Compound; Case; Functional; Remark; Result
near-interfacial V_O defect with one H atom added, a-SiO₂ on a-InGaZnO₄, model #2; 1.2 angstroms inside the InGaZnO₄ (amorphous) from interface 1; HSE06; "one site in one model; not checked against measurements"; energy released on binding a free H atom, with the defect in charge state +1 both before and after 3.33 eV
V_O + H near the interface of a-Al₂O₃ on bixbyite In₂O₃(001); site in bixbyite In₂O₃, depth 0.0 Å, origin at interface 1; HSE06; "one site in one model; the passivant doesn't stay bonded at the defect; a nearby site is lower; a lower state of another sort isn't counted; not checked against measurements"; "energy needed to detach the bound H as a free atom when EF lies at the bixbyite In₂O₃ valence band maximum (VBM) 4.87 eV; hydrogen binding energy referenced to the isolated atom (Fermi energy at the center of the bixbyite In₂O₃ bandgap, positive if favorable) 3.57 eV"
W substituting for Ga, with H added, near the a-HfO₂/a-InGa₃Zn₂O₈ interface; 1.5 angstroms inside the InGa₃Zn₂O₈ (amorphous) from interface 1; r2SCAN; "one site in one model; includes a wider rearrangement of the stack; not checked against measurements"; "energy released on binding a free H atom, with the defect in charge state +3 both before and after 2.00 eV; energy released on binding a free H atom, with the defect in charge state +2 both before and after 2.77 eV; energy released on binding a free H atom, with the defect in charge state +1 both before and after 3.34 eV; binding energy with respect to atomic H (positive = exothermic binding) at EF = EV of amorphous InGa₃Zn₂O₈ 5.78 eV; dissociation energy for release of a free H atom, EF at midgap of a-InGa₃Zn₂O₈ 4.93 eV; H binding energy with EF at the conduction band edge of a-InGa₃Zn₂O₈ (free-atom reference, positive = bound) 4.07 eV"
O vacancy with added H near the amorphous HfO₂/amorphous InGaZn₄O₇ interface; 1.8 angstroms inside the HfO₂ (amorphous) from interface 1; r2SCAN; "one site in one model; the defect moves or rebonds away from this site; a lower structure may be missing; includes a wider rearrangement of the stack; not checked against measurements"; energy released on binding a free H atom, with the defect in charge state +2 both before and after 0.01 eV
In vacancy with added H near the amorphous HfO₂/amorphous In₃GaZn₂O₈ interface; 3.2 angstroms inside the In₃GaZn₂O₈ (amorphous) from interface 1; HSE06; "one site in one model; not checked against measurements"; "energy released on binding a free H atom, with the defect in charge state -1 both before and after 3.99 eV; energy released on binding a free H atom, with the defect in charge state -2 both before and after 5.07 eV; dissociation energy for release of a free H atom, EF at midgap of a-In₃GaZn₂O₈ 4.63 eV; H binding energy with EF at the conduction band edge of a-In₃GaZn₂O₈ (free-atom reference, positive = bound) 4.18 eV"
a C dangling bond (backed by three Si) with added H near the interface of SiO2 on the polar faces of 4H-SiC; 0.9 Å into the 4H-SiC from interface 2, the C face, (000-1), of 4H-SiC against SiO2; HSE06; "one site in one model; a lower structure may be missing; this method missed its lab check"; "energy released on binding a free H atom, with the defect in charge state 0 both before and after 4.43 eV; BE vs. free H atom (EF at 4H-SiC VB edge, positive = bound) 4.43 eV; H binding energy relative to the gas-phase atom (positive when bound, EF midway between the VBM and CBM of 4H-SiC) 4.43 eV; Eb vs. free H atom (EF = Ec of 4H-SiC, > 0 if bound) 3.16 eV"
silicon dangling bond with three silicon neighbors after hydrogen addition, close to the interface of SiO₂ with Si(001); 0.8 Å deep in Si, measured from interface 2; r2SCAN; "one site in one model; a lower structure may be missing; the same calculation in HSE06 missed its lab check"; "energy released on binding a free H atom, with the defect in charge state 0 both before and after 3.42 eV; H binding energy with respect to the isolated atom, Fermi energy at the valence-band edge of Si (positive if binding is favourable) 3.42 eV; binding energy referenced to a single H atom in vacuum (Fermi level midway between the Si VBM and CBM, positive for exothermic binding) 3.42 eV; hydrogen binding energy referenced to the free atom for a Fermi level at the silicon conduction band edge (positive when bound) 3.24 eV"
O vacancy with added H near the amorphous Al₂O₃/amorphous InGaZnO₄ interface; 2.0 angstroms inside the Al₂O₃ (amorphous) from interface 2; HISS; "one site in one model; not checked against measurements"; energy released on binding a free H atom, with the defect in charge state +1 both before and after 4.28 eV
an O vacancy with added H near the interface of amorphous HfO2 on amorphous InGaZnO4; 5.7 Å into the amorphous HfO2 from interface 1; HISS; "one site in one model; a lower structure may be missing; the passivant doesn't stay bonded at the defect; includes a wider rearrangement of the stack; not checked against measurements"; "binding energy with respect to atomic H (positive = exothermic binding) at EF = EV of amorphous InGaZnO₄ 6.59 eV; dissociation energy for release of a free H atom, EF at midgap of a-InGaZnO₄ 4.81 eV; H binding energy with EF at the conduction band edge of a-InGaZnO₄ (free-atom reference, positive = bound) 3.04 eV"
Ge on In's site with added H near the interface of amorphous Al2O3 on amorphous In3GaZn2O8; 2.3 Å into the amorphous In3GaZn2O8 from interface 1; HISS; "one site in one model; not checked against measurements"; "binding energy with respect to atomic H (positive = exothermic binding) at EF = EV of amorphous In₃GaZn₂O₈ 6.38 eV; dissociation energy for release of a free H atom, EF at midgap of a-In₃GaZn₂O₈ 4.79 eV; H binding energy with EF at the conduction band edge of a-In₃GaZn₂O₈ (free-atom reference, positive = bound) 3.19 eV"
an O vacancy with added H near the interface of amorphous Al2O3 on amorphous SiO2; 0.6 Å into the amorphous Al2O3 from interface 1; HSE06; "one site in one model; includes a wider rearrangement of the stack; not checked against measurements"; "energy released on binding a free H atom, with the defect in charge state +1 both before and after 5.14 eV; dissociation energy for release of a free H atom, EF at midgap of a-Al₂O₃ 4.45 eV; H binding energy with EF at the conduction band edge of a-Al₂O₃ (free-atom reference, positive = bound) 3.01 eV"